Simulation summary

SiF2CH3* → SiFCH3* + F* on Ru(0001) by harmonic transition-state theory on optB88-vdW//rev-vdW-DF2 (remark: the same calculation in rev-vdW-DF2 missed its lab check on barriers) -> lg(k_fwd/s⁻¹) at 200 °C 2.4, lg(k_fwd/s⁻¹) at 300 °C 4.3, lg(k_fwd/s⁻¹) at 400 °C 5.6, log10 k_b (s⁻¹ per site, unit coverages) at 300 °C 10.0
MoO2Cl2(ads) → MoO2Cl(ads) + Cl(ads) on Mo(110) at a B precoverage of 23.2 nm⁻², 1.12 nm² cell by harmonic transition-state theory on r²SCAN+rVV10//rev-vdW-DF2 (remark: the same calculation in rev-vdW-DF2 missed its lab check on clean surfaces' barriers; may be too fast, as any rise to the separated fragments isn't counted) -> lg(k_fwd/s⁻¹) at 200 °C 6.3, lg(k_fwd/s⁻¹) at 300 °C 7.3, lg(k_fwd/s⁻¹) at 400 °C 8.1, log10 of the reactive sticking coefficient at 300 °C 0.0